ωB97M-V/SMD//B3LYP-D4 run on aqueous reaction Si(OH)3-NHSiH3 + HF2⁻ (Si–N scission, SiN_x cluster model), extra explicit waters: 2, etchant: 1 M, mechanism: associative (remark: this method missed its lab check) finished: electronic energy of the product complex relative to the separated reactants = -88.6 kJ/mol
ωB97M-V/SMD//B3LYP-D4 run on aqueous-phase OH⁻ attack cleaving the B–O linkage of a B(OH)2-OSi(OH)3 cluster representing borosilicate glass, extra explicit waters: 6, etchant: 1 M, mechanism: associative (remark: this method missed its lab check) finished: electronic energy of the product complex relative to the separated reactants = -98.3 kJ/mol